First-principles data

[r2SCAN with HSE06 band edges] sulvanite Cu3VS4, Cu-on-vanadium antisite defect: unpaired-spin count for q = +1 = 1, unpaired-spin count for q = 0 = 2, unpaired-spin count for q = -1 = 3, unpaired-spin count for q = -2 = 2
[r2SCAN with HSE06 band edges] triclinic disilver dimolybdate, Ag self-interstitial (remark: further charges may be stable): unpaired-spin count for q = +1 = 0.00, unpaired-spin count for q = 0 = 1
[r2SCAN+rVV10 with HSE06 band edges] triclinic CdCON2H4Cl2 [#2], O-on-N antisite defect, site 2i at 0.23 0.84 0.42: unpaired-spin count for q = +1 = 0.00, unpaired-spin count for q = 0 = 1, unpaired-spin count for q = -1 = 0.00
[r2SCAN with HSE06 band edges] orthorhombic Cu3PSe2S2 [#31], Ni atom occupying a Cu lattice site, site 4b at 0.25 0.34 0.46 (remark: further charges may be stable): unpaired-spin count for q = 0 = 1, unpaired-spin count for q = -1 = 0.00
[r2SCAN with HSE06 band edges] tetragonal Ca2ThSi8O20 [#97], La atom occupying a Ca lattice site (remark: further charges may be stable): unpaired-spin count for q = +1 = 0.00, unpaired-spin count for q = 0 = 1
[r2SCAN with HSE06 band edges] t-lanthanum orthoniobate, vanadium atom occupying a Nb lattice site (remark: further charges may be stable; Its formation energy is below zero at every Fermi level, so either the crystal takes up this defect in bulk, or a competing phase that would limit it isn't listed): unpaired-spin count for q = +2 = 0.00, unpaired-spin count for q = 0 = 0.00, unpaired-spin count for q = -1 = 1, unpaired-spin count for q = -2 = 2
[r2SCAN with HSE06 band edges] tetragonal magnesium boronitride [#123], N-site vacancy, site 1c at 0.5 0.5 0 (remark: further charges may be stable): unpaired-spin count for q = +3 = 0.00, unpaired-spin count for q = +2 = 1, unpaired-spin count for q = +1 = 0.00
[r2SCAN with HSE06 band edges] Sr3W2O9 [C2/c], W on Sr's site, site 4e at 0 0.24 0.25 (remark: further charges may be stable): unpaired-spin count for q = +4 = 0.00, unpaired-spin count for q = +3 = 1